Computed values

| Crystal | System | Method | Remark | Segregation energy relative to a substitutional site in bulk Mo (negative = favorable segregation) [eV] |
|---|---|---|---|---|
| Hf at the Σ5 (001) twist grain boundary in bcc Mo | substituting on the most open Mo site, one solute atom per 0.99 nm² | r2SCAN | this method missed its lab check | -0.47 |